| Formula | Space group | System | Method | Result | experiment |
|---|---|---|---|---|---|
| Cu2MgSiS3Te | Cm | - | DFT-HSE06 | theoretical minimum vertical band gap 2.260 eV | - |
| Cs2ScAlTe4 | C2 | - | rSCAN | theoretical minimum vertical band gap 2.267 eV | - |
| MgHgSe2 | Pmn21 | - | B3PW91 | theoretical minimum vertical band gap 1.695 eV | - |
| Ba4SbICl4 | Cm | +1.5% uniaxial deformation along [010] | DFT-PBEsol | theoretical minimum vertical band gap 1.666 eV | - |
| Sn2Pb3S3Se2 | R-3m | - | DFT-HSE06 | theoretical minimum vertical band gap 0.345 eV | - |
| SnGe3O4 | P1 | biaxial ε∥ = +1.5%, (001) plane | DFT-HSE06 | theoretical minimum vertical band gap 2.489 eV | - |
| AgInCl4 | I-4 | - | DD-r²SCANH | theoretical minimum vertical band gap 5.833 eV | - |
| tin carbide | P63mc | - | DFT-PBEsol | theoretical minimum vertical band gap 0.904 eV | - |
| SrPbLaTaO6 | Cm | lattice fixed to that of BaSrLaTaO6 | DD-PBE0 | theoretical minimum vertical band gap 4.981 eV | - |
| zinc-blende SiGe | F-43m | - | LC-ωPBE | theoretical minimum vertical band gap 7.895 eV | - |
| lanthanum vanadate | I41/a | lattice fixed to that of LaTaO4 | r²SCAN+rVV10 | theoretical minimum vertical band gap 3.509 eV | - |
| HfGe2TiO8 | Imm2 | - | DFT-HSE06 | theoretical minimum vertical band gap 3.417 eV | - |
| KCuCl2 | R-3m | +2% biaxial strain in the (0001) plane | rSCAN | theoretical minimum vertical band gap 3.549 eV | - |
| LiNbPtZn | F-43m | - | revM11 | theoretical minimum vertical band gap 5.592 eV | - |
| rock-salt lead selenide | - | biaxial ε∥ = -1.2%, (110) plane | HSE12 | theoretical minimum vertical band gap 0.856 eV; total energy per atom referenced to zero strain 2.674 meV atom⁻¹; average in-plane stress (tensile positive) -1.242 GPa | unstrained PbSe (rocksalt, Fm-3m): smallest direct gap 0.29 eV (300 K, direct) |
| Sn2GeSSe5 | P3m1 | - | DFT-r2SCAN | theoretical minimum vertical band gap 0.663 eV | - |